Computed values

## Ca5Mn2O8 (Immm)
r2SCAN results
maximum on-site magnetic moment: 4.28 μ_B
Js: 0.00 T
magnetic energy difference ΔE = E_other − EFM (lowest-energy other order): -3 meV per magnetic atom

## Mn2TaMoO6 (R3)
HSE06 results
maximum on-site magnetic moment: 4.18 μ_B
Js: 0.71 T
magnetic energy difference ΔE = E_other − EFM (lowest-energy other order): -101 meV per magnetic atom

## CaCoRh2B2 (Cmmm)
r2SCAN results
maximum on-site magnetic moment: 0.58 μ_B
Js: 0.00 T
magnitude of the spin polarization at the Fermi level: 0.0 %
magnetic energy difference ΔE = E_other − EFM (lowest-energy other order): -7 meV per magnetic atom

## KMn2P2 (I4/mmm)
r2SCAN results
maximum on-site magnetic moment: 3.45 μ_B
Js: 0.00 T
magnitude of the spin polarization at the Fermi level: 0.0 %
magnetic energy difference ΔE = E_other − EFM (lowest-energy other order): -296.6 meV per magnetic atom

## Mn2FeRuO6 (R3)
r²SCAN+U results
maximum on-site magnetic moment: 3.93 μ_B
Js: 0.22 T

## AgRuF7 (C2/c)
r²SCAN+rVV10 results
maximum on-site magnetic moment: 1.56 μ_B
Js: 0.00 T
magnetic energy difference ΔE = E_other − EFM (lowest-energy other order): -65 meV per magnetic atom

## K2CoF5 (P4/mmm)
r²SCAN+U results
maximum on-site magnetic moment: 3.11 μ_B
Js: 0.00 T
magnetic energy difference ΔE = E_other − EFM (lowest-energy other order): -70 meV per magnetic atom

## MgMn6In4Ge2 (Amm2)
r2SCAN results
maximum on-site magnetic moment: 3.51 μ_B
Js: 0.00 T
magnitude of the spin polarization at the Fermi level: 0.0 %
magnetic energy difference ΔE = E_other − EFM (lowest-energy other order): -55 meV per magnetic atom

## Eu(OH)Cl (P3m1)
PBE results
maximum on-site magnetic moment: 6.69 μ_B
Js: 1.08 T
magnetic energy difference ΔE = E_other − EFM (lowest-energy other order): 1 meV per magnetic atom

## Ag5Pb2O6 (P3)
r2SCAN results
maximum on-site magnetic moment: 0.37 μ_B
Js: 0.06 T
magnitude of the spin polarization at the Fermi level: 100 %
magnetic energy difference ΔE = E_other − EFM (lowest-energy other order): 6 meV per magnetic atom

## manganese(III) oxychloride (Pmmn)
r²SCAN+rVV10 results
remark: the magnetic order is undecided
maximum on-site magnetic moment: 3.36 μ_B
Js: 0.97 T
magnitude of the spin polarization at the Fermi level: 100 %
magnetic energy difference ΔE = E_other − EFM (lowest-energy other order): 4 meV per magnetic atom

## Co2TeSe (Pmmn)
r²SCAN+rVV10 results
maximum on-site magnetic moment: 1.51 μ_B
Js: 0.00 T
magnitude of the spin polarization at the Fermi level: 0.0 %
magnetic energy difference ΔE = E_other − EFM (lowest-energy other order): -4 meV per magnetic atom